reaction dmap* → CH3N(CH2)CH2CH(CH3)O* + H* on Al/Cu-terminated θ-CuAl2(101), dmap: 1-dimethylamino-2-propoxide by rev-vdW-DF2 => C-H bond length in the transition state (breaking bond) 1.64 angstrom, rigid-slab imaginary frequency at the first-order saddle point, given as a positive number 1105 cm⁻¹, net QTAIM charge on the adsorbate in the transition state -1.46 e, change in forward activation energy on including zero-point energy -0.19 eV
elementary step CH$_{3}$C(C)C(C)CH$_{3}$* → CH$_{3}$C(C)C(C)CH$_{2}$* + H* at the Al/Ru-terminated (110) surface of RuAl by rev-vdW-DF2 => C-H bond length in the transition state (breaking bond) 1.41 angstrom, rigid-slab imaginary frequency at the first-order saddle point, given as a positive number 744 cm⁻¹, net QTAIM charge on the adsorbate in the transition state -1.52 e, change in forward activation energy on including zero-point energy -0.15 eV
reaction Mo((CH3)3CN)2(N(CH3)2)2* → Mo((CH3)3CN)2(CH3NCH2)(N(CH3)2)* + H* on Mo(321) precovered with 1.8 (CH3)3CN per nm², 1.67 nm² cell by rev-vdW-DF2 => C-H bond length in the transition state (breaking bond) 1.53 angstrom, rigid-slab imaginary frequency at the first-order saddle point, given as a positive number 1044 cm⁻¹, net QTAIM charge on the adsorbate in the transition state -1.89 e, change in forward activation energy on including zero-point energy -0.27 eV
the reaction (CH3)2NNH2* → CH3N(CH2)NH2* + H* on Ru(0001) precovered with 9.8 CO per nm², 1.02 nm² cell by rev-vdW-DF2 (remark: the layer rearranges into a higher form than its reference, and a lower one may exist) => C-H bond length in the transition state (breaking bond) 1.49 angstrom, rigid-slab imaginary frequency at the first-order saddle point, given as a positive number 936 cm⁻¹, net QTAIM charge on the adsorbate in the transition state 0.27 e, change in forward activation energy on including zero-point energy -0.15 eV